Computed values

According to HISS, hexagonal Ag1 Ge2 La2 Pd1(11-20) (space group P-6m2, hexagonal) (11.0 Å film) has a density of states within about 0.2 eV of the Fermi energy of 0.524 states/eV per atom. At the rVV10 level, trigonal ZrCl (zirconium monochloride) (space group P-3m1, trigonal) shows a density of states within about 0.2 eV of the Fermi energy of 0.570 states/eV per atom and an avg. Fermi velocity v<sub>F</sub> of 2.381 10⁵ m/s. At the DFT-LDA level, tetragonal Ag3 Zr4(1 0 0) (space group I4/mmm, tetragonal) (6.7 Å film) shows a density of states within about 0.2 eV of the Fermi energy of 1.145 states/eV per atom. According to r2SCAN+rVV10, rhombohedral Ba1 Ge2 Ni1(11-20) (space group R-3m, rhombohedral) (8.1 Å film) has a density of states within about 0.2 eV of the Fermi energy of 0.628 states/eV per atom. At the HSE06 hybrid DFT level, the (11-20) surface of La2GaAl2Ge (space group P-6m2) (6.5 Å film) shows a density of states within about 0.2 eV of the Fermi energy of 0.620 states/eV per atom. According to r2SCAN+SOC, hexagonal Au1 Ge1 La1(11-20) (space group P-6m2, hexagonal) (4.4 Å film) has a density of states within about 0.2 eV of the Fermi energy of 0.887 states/eV per atom. According to DFT (PBEsol), the (001) surface of Pt2NiCu3 (space group I41/amd) (16.5 Å film) has a density of states within about 0.2 eV of the Fermi energy of 1.055 states/eV per atom. At the HSE06 hybrid DFT level, tetragonal Al2 Cr1 Mn1(1 1 0) (space group P4mm, tetragonal) (8.2 Å film) shows a density of states within about 0.2 eV of the Fermi energy of 0.203 states/eV per atom. At the rev-vdW-DF2 level, tetragonal As2 La1 Zn1(1 0 0) (space group P4/nmm, tetragonal) (8.1 Å film) shows a density of states within about 0.2 eV of the Fermi energy of 0.191 states/eV per atom. At the HISS level, L21 YAg<sub>2</sub>In shows a density of states within about 0.2 eV of the Fermi energy of 0.265 states/eV per atom and an avg. Fermi velocity v<sub>F</sub> of 8.712 10⁵ m/s. At the HSE06 hybrid DFT level, tetragonal Ir1 N2 Sr2(0 0 1) (space group I4/mmm, tetragonal) (6.2 Å film) shows a density of states within about 0.2 eV of the Fermi energy of 0.780 states/eV per atom. At the HSE06 hybrid DFT level, hexagonal Cu3 Zr1(0001) (space group P6<sub>3</sub>/mmc, hexagonal) (8.4 Å film) shows a density of states within about 0.2 eV of the Fermi energy of 0.610 states/eV per atom. At the r2SCAN+SOC level, tetragonal Pd4 Ti3 (space group I4/mmm, tetragonal) shows a density of states within about 0.2 eV of the Fermi energy of 0.910 states/eV per atom. At the vdW-DF-cx level, the (10-10) surface of SrCu3Si2 (space group P63/mmc) (3.5 Å film) shows a density of states within about 0.2 eV of the Fermi energy of 0.242 states/eV per atom. According to rev-vdW-DF2, the (0001) surface of CoNi2Al4 (space group R-3m) (19.4 Å film) has a density of states within about 0.2 eV of the Fermi energy of 0.229 states/eV per atom. At the OFR2 level, the (110) surface of Ru5Pt4 (space group I4/mmm) (11.5 Å film) shows a density of states within about 0.2 eV of the Fermi energy of 1.035 states/eV per atom.